[PBEsol] α-cristobalite SiO2(101) surface with 4.9 single silanol groups per nm², band of the bend of OH bonded to Si (mixed with the Si-O stretch of OH bonded to Si; motion of the slab's own bonds; the 3rd highest in wavenumber of 3 such; one mode per cell) at the reacting site before the step Mg-O-H* + HfCl4 → Mg-O-HfCl3* + HCl (earlier: MgCp2 binds at O-H and loses Cp as CpH, then H2O replaces the grafted group's Cp with OH, releasing CpH), supercell cross-section 1.6 nm² (remark: not checked against measurements; other bonds also changed, which the equation doesn't show; rough, from few k-points): infrared intensity (per cell, summed over both in-plane directions) = 80 km/mol